Computed values

Q: What does PET-OMat-S (machine-learned potential) give for tetragonal Ag3In2Sn2 in I4mm, #107?
A: The volume per atom is 23.1 Å³ per atom.

Task: estimate the r2SCAN meta-GGA result for rhombohedral ScGa6As7 in R3m, #160.
Answer: volume per atom 23.5 Å³ per atom

Q: What does r2SCAN meta-GGA give for ZrTiO4 in Pmmm (-2.4% uniaxial strain along [010])?
A: The volume per atom is 11.5 Å³ per atom.

Q: What does DFT (PBEsol) give for CuAl2-type FeGe2 (uniaxially strained by +2% along [100])?
A: The volume per atom is 14.0 Å³ per atom.

Task: estimate the DFT-LDA result for trigonal GaAl3SbAs3 in P3m1, #156.
Answer: volume per atom 23.8 Å³ per atom

Q: What does DFT (PBEsol) give for Ba4Cu2Au in P-1 (C2/m order)?
A: The volume per atom is 36.5 Å³ per atom.

Q: What does MACE-MPA-0+D3(BJ) (machine-learned potential) give for HfZr3S8 in P-4m2?
A: The volume per atom is 20.2 Å³ per atom.

Q: What does PET-OMat-S (machine-learned potential) give for LaPt2GeSb in P4/nmm?
A: The volume per atom is 21.4 Å³ per atom.

Q: What does DFT (PBEsol) give for tetragonal CoAu2Ni3Si6 in P4mm, #99?
A: The volume per atom is 12.9 Å³ per atom.

Q: What does HSE06 hybrid DFT give for rhombohedral Ba4CaTe5 in R-3m, #166 ((0001) biaxial strain, ε = +3%)?
A: The volume per atom is 42.5 Å³ per atom.

Task: estimate the r2SCAN meta-GGA result for trigonal Zn4S2SeTe in P3m1, #156.
Answer: volume per atom 22.5 Å³ per atom

Task: estimate the BEEF-vdW result for hexagonal ZrWCrC in P-6m2, #187.
Answer: volume per atom 13.8 Å³ per atom